{"formula": "Ru3Rh4Co7", "sg": "P3m1, No. 156", "case": "Mn-for-Co substitution (Mn_{Co}) (site 1 of 7), x_Mn = 4.76%", "xc": "GAM", "density of states within about 0.4 eV of the Fermi level [states/eV per atom]": 1.174, "spin polarisation near the Fermi level [%]": -23.75, "net spin moment of the cell [μB]": 40.96, "largest spin moment on one atom [μB]": 3.372}
{"formula": "iron digermanide", "sg": "I4/mcm, No. 140", "case": "Sn-for-Ge substitution (Sn_{Ge}), on 1 of 16 sublattice sites", "xc": "r2SCAN+rVV10", "density of states within about 0.4 eV of the Fermi level [states/eV per atom]": 0.403, "spin polarisation near the Fermi level [%]": -6.34, "net spin moment of the cell [μB]": 13.69, "largest spin moment on one atom [μB]": 2.052}
{"formula": "MgPd5Ga2", "sg": "Fmmm, No. 69", "xc": "r2SCAN", "density of states within about 0.4 eV of the Fermi level [states/eV per atom]": 0.342}
{"formula": "CoPtNi3Al3", "sg": "Pm, No. 6", "xc": "optB88-vdW", "density of states within about 0.4 eV of the Fermi level [states/eV per atom]": 0.607}
{"formula": "dihafnium silicide", "sg": "I4/mcm, No. 140", "xc": "HSEsol", "density of states within about 0.4 eV of the Fermi level [states/eV per atom]": 0.296}
{"formula": "Co2AlSi2", "sg": "P-3m1, No. 164", "xc": "GAM", "density of states within about 0.4 eV of the Fermi level [states/eV per atom]": 0.343}
{"formula": "Sc3IrGa3", "sg": "C2/m, No. 12", "case": "Sn-for-Ga substitution (Sn_{Ga}) (next to 1 Ga and 3 Ir), on 1 of 18 sublattice sites", "xc": "HSE06", "density of states within about 0.4 eV of the Fermi level [states/eV per atom]": 0.449}
{"formula": "TaAu5", "sg": "P4/mmm, No. 123", "case": "neutral Au vacancy (V_{Au}) (site 3 of 3), supercell of 24 atoms", "xc": "r2SCAN", "density of states within about 0.4 eV of the Fermi level [states/eV per atom]": 0.462}
{"formula": "A15 Ta3Sn", "case": "Y-for-Ta substitution (Y_{Ta}), on 1 of 24 sublattice sites", "xc": "r2SCAN", "density of states within about 0.4 eV of the Fermi level [states/eV per atom]": 0.905}
{"formula": "V3Co", "sg": "Pm-3n, No. 223", "xc": "r2SCAN-L", "density of states within about 0.4 eV of the Fermi level [states/eV per atom]": 1.023}
{"formula": "CrZn6", "sg": "I4/mmm, No. 139", "xc": "vdW-DF-cx", "density of states within about 0.4 eV of the Fermi level [states/eV per atom]": 0.445, "largest spin moment on one atom [μB]": 1.476}
{"formula": "La3PtSi3", "sg": "P-1, No. 2", "case": "neutral Kr in an interstitial position (Kr_{i}), supercell of 28 atoms", "xc": "HSE06", "density of states within about 0.4 eV of the Fermi level [states/eV per atom]": 0.415}
{"formula": "Mg4Ag3Sn", "sg": "R-3m, No. 166", "case": "neutral Ag-on-Mg antisite (Ag_{Mg}) (next to 7 Ag, 6 Mg and 1 Sn), supercell of 32 atoms", "xc": "TM", "density of states within about 0.4 eV of the Fermi level [states/eV per atom]": 0.283}
{"formula": "WMo2Al", "sg": "Fm-3m, No. 225", "xc": "TPSS", "density of states within about 0.4 eV of the Fermi level [states/eV per atom]": 0.848}
{"formula": "V3P", "sg": "I-4, No. 82", "case": "neutral C in an interstitial position (C_{i}), supercell of 32 atoms", "xc": "r2SCAN", "density of states within about 0.4 eV of the Fermi level [states/eV per atom]": 0.755}
{"formula": "YAuSi", "sg": "Pnma, No. 62", "case": "neutral H in an interstitial position (H_{i}), supercell of 24 atoms", "xc": "HSE06", "density of states within about 0.4 eV of the Fermi level [states/eV per atom]": 0.276}
{"formula": "La5In2As", "sg": "I4/mcm, No. 140", "case": "neutral La vacancy (V_{La}) (14-fold site), supercell of 32 atoms", "xc": "r2SCAN", "density of states within about 0.4 eV of the Fermi level [states/eV per atom]": 0.824}
{"formula": "Ti3MoSi4", "sg": "Pm, No. 6", "case": "neutral Ti vacancy (V_{Ti}) (site 1 of 3), supercell of 32 atoms", "xc": "OFR2", "density of states within about 0.4 eV of the Fermi level [states/eV per atom]": 0.538}
{"formula": "Fe2Co3Cu3", "sg": "P-4m2, No. 115", "xc": "LDA", "density of states within about 0.4 eV of the Fermi level [states/eV per atom]": 0.848, "spin polarisation near the Fermi level [%]": -51.40, "largest spin moment on one atom [μB]": 2.545}
{"formula": "Ta2Mo", "sg": "I4/mmm, No. 139", "xc": "r2SCAN", "density of states within about 0.4 eV of the Fermi level [states/eV per atom]": 0.912}
{"formula": "Ta5B2Ge", "sg": "I4/mcm", "xc": "r2SCAN", "density of states within about 0.4 eV of the Fermi level [states/eV per atom]": 0.311}
{"formula": "Sr2Rh3Sn", "sg": "R-3m", "case": "neutral Sn-on-Rh antisite, 24-atom cell", "xc": "SG4", "density of states within about 0.4 eV of the Fermi level [states/eV per atom]": 0.591}
{"formula": "Ba2Pd4AuSb3", "sg": "P-4m2, No. 115", "case": "neutral Sb vacancy (V_{Sb}) (5-fold site), supercell of 30 atoms", "xc": "PBEsol", "density of states within about 0.4 eV of the Fermi level [states/eV per atom]": 0.464}
{"formula": "Mg4Au2Zn", "sg": "R-3m, No. 166", "case": "Al-for-Zn substitution (Al_{Zn}), on 1 of 7 sublattice sites", "xc": "LDA", "density of states within about 0.4 eV of the Fermi level [states/eV per atom]": 0.286}
{"formula": "TaNbC", "sg": "P3m1", "xc": "MS-PBEl", "density of states within about 0.4 eV of the Fermi level [states/eV per atom]": 0.334}
{"formula": "Ti3Ni", "sg": "Imm2, No. 44", "case": "Fe-for-Ni substitution (Fe_{Ni}), on 1 of 9 sublattice sites", "xc": "r2SCAN+SOC", "density of states within about 0.4 eV of the Fermi level [states/eV per atom]": 1.081}
{"formula": "Hf4SnC2Bi", "sg": "P-6m2, No. 187", "case": "Al-for-Sn substitution (Al_{Sn}), on 1 of 4 sublattice sites", "xc": "r2SCAN", "density of states within about 0.4 eV of the Fermi level [states/eV per atom]": 0.369}
{"formula": "MnIr3Al2", "sg": "P-3m1, No. 164", "case": "Hg-for-Al substitution (Hg_{Al}), on 1 of 12 sublattice sites", "xc": "r2SCAN", "density of states within about 0.4 eV of the Fermi level [states/eV per atom]": 0.339, "spin polarisation near the Fermi level [%]": 53.44, "largest spin moment on one atom [μB]": 3.822}
{"formula": "YHfSb", "sg": "P4/nmm, No. 129", "case": "neutral Hf vacancy (V_{Hf}), supercell of 24 atoms", "xc": "MN12-SX", "density of states within about 0.4 eV of the Fermi level [states/eV per atom]": 0.581}
{"formula": "Y2HfP3", "sg": "P-3m1, No. 164", "case": "Ti-for-Y substitution (Ti_{Y}), on 1 of 8 sublattice sites", "xc": "r2SCAN", "density of states within about 0.4 eV of the Fermi level [states/eV per atom]": 0.320}
{"formula": "NbMo3S4Se4", "sg": "Pmm2, No. 25", "case": "I-for-S substitution (I_{S}) (next to 3 Mo), on 1 of 16 sublattice sites", "xc": "r2SCAN+D3(BJ)-ATM", "density of states within about 0.4 eV of the Fermi level [states/eV per atom]": 0.254}
{"formula": "Pd5CuGa6", "sg": "C2/m, No. 12", "case": "neutral Ga vacancy (V_{Ga}) (8-fold site), supercell of 36 atoms", "xc": "PBEsol", "remark": "doubtful: the average over energy may be far from the value at the Fermi level itself, and can even change the other way", "density of states within about 0.4 eV of the Fermi level [states/eV per atom]": 0.312}